Computed values

| crystal | symmetry | case | method | Ir vacancy formation energy with RPA correction [eV] |
|---|---|---|---|---|
| IrPt2 | P-3m1, trigonal | neutral Ir monovacancy | r2SCAN with the RPA's correction | 1.07 |